Ti4GeSb7 [Pm], neutral Ti vacancy (site 3 of 4), 24-atom cell, from the pure elements / DFT-LDA (remark: doubtful: it includes the strain energy of another functional's geometry) / defect formation energy 2.1 eV
MgAu2Bi [P4/mmm], neutral Au antisite on the Mg site, 32-atom cell, from the pure elements / r2SCAN meta-GGA (remark: doubtful) / defect formation energy 1.4 eV
BaNiSe2O8 [R-3], neutral missing O atom (4-fold site), 36-atom cell, from the pure elements / DFT (PBEsol) / defect formation energy 1.4 eV
TaMo3Se7Te [P3m1], neutral Te antisite on the Mo site (site 2 of 3), 36-atom cell, from the pure elements / r²SCAN+SOC (remark: doubtful: it includes the strain energy of another functional's geometry) / defect formation energy 5.0 eV
InGa2AlAs4 [I-42m], neutral missing Al atom, 32-atom cell, from the pure elements / MACE-MPA-0 (machine-learned potential) / defect formation energy 2.5 eV
Ca5As4P4 [C2/m], neutral Ca vacancy (site 2 of 3), 26-atom cell, from the pure elements / DFT-LDA (remark: doubtful: it includes the strain energy of another functional's geometry) / defect formation energy 5.0 eV
Au5In8Sb2 [Cm], neutral missing In atom (site 3 of 8), 45-atom cell, from the pure elements / SevenNet-0 (machine-learned potential) / defect formation energy 0.4 eV
SrRh4Ga6 [P-6m2], neutral Ga vacancy (5-fold site), 33-atom cell, from the pure elements / r2SCAN meta-GGA / defect formation energy 2.3 eV
TiTa3V8 [P3m1], neutral V vacancy (site 2 of 4), 36-atom cell, from the pure elements / GAM (remark: doubtful: it includes the strain energy of another functional's geometry) / defect formation energy 2.6 eV
Sb6S4Se2Te3, neutral missing Sb atom (site 5 of 6) in a sheet, 30-atom cell, from the pure elements / DFT (PBEsol) / defect formation energy 1.6 eV
ZrRuIrAl [F-43m], neutral missing Zr atom, 32-atom cell, from the pure elements / r2SCAN meta-GGA / defect formation energy 5.3 eV
Cs2Al2P2S [C2/m], neutral P antisite on the S site, 35-atom cell, from the pure elements / SevenNet-0 (machine-learned potential) / defect formation energy 2.2 eV
La6Al2O [Fm-3m], neutral O vacancy, 36-atom cell, from the pure elements / MACE-MPA-0 (machine-learned potential) / defect formation energy 5.4 eV
Sr2AuAl7 [P4mm], neutral Al vacancy (site 4 of 5), 40-atom cell, from the pure elements / r2SCAN meta-GGA / defect formation energy 1.7 eV
ZrTi3Fe4 [P4/mmm], neutral missing Fe atom, 32-atom cell, from the pure elements / r2SCAN meta-GGA / defect formation energy 1.1 eV
Mg2ZnN2 [C2/m], neutral Cu in an interstitial position, 40-atom cell, from the pure elements / r²SCAN+rVV10 / defect formation energy 2.1 eV
SnSi2Ge3 [P63mc], neutral missing Si atom (site 2 of 2), 36-atom cell, from the pure elements / TPSS (remark: doubtful: it includes the strain energy of another functional's geometry) / defect formation energy 0.1 eV
Zr3NiCu2Al3 [P31m], neutral Cu antisite on the Zr site, 27-atom cell, from the pure elements / HSE06 hybrid DFT (remark: doubtful: it includes the strain energy of another functional's geometry) / defect formation energy 2.3 eV
BaFeCoP2 [I-4m2], neutral Co antisite on the Fe site, 25-atom cell, from the pure elements / TM (remark: doubtful: it includes the strain energy of another functional's geometry) / defect formation energy 0.0 eV
HfV6Ga6 [Immm], neutral missing vanadium atom (site 1 of 2), 26-atom cell, from the pure elements / SevenNet-0 (machine-learned potential) / defect formation energy 0.9 eV
Hf3Zr3NiSb2 [P31m], neutral Zr vacancy, 27-atom cell, from the pure elements / MACE-MPA-0 (machine-learned potential) / defect formation energy 2.4 eV
ScGeNbO6 [P42nm], neutral missing Ge atom, 36-atom cell, from the pure elements / SevenNet-l3i5 (machine-learned potential) / defect formation energy 10.1 eV
W2VReS8 [Pmm2], neutral vanadium antisite on the W site (site 1 of 2), 24-atom cell, from the pure elements / HSE06+D3(BJ) (remark: doubtful: it includes the strain energy of another functional's geometry) / defect formation energy 0.0 eV
TiSnPtS6 [Cm], neutral S vacancy (next to 2 Pt and 1 Ti), 27-atom cell, from the pure elements / MACE-MPA-0 (machine-learned potential) (remark: doubtful: it includes the strain energy of another functional's geometry) / defect formation energy 1.3 eV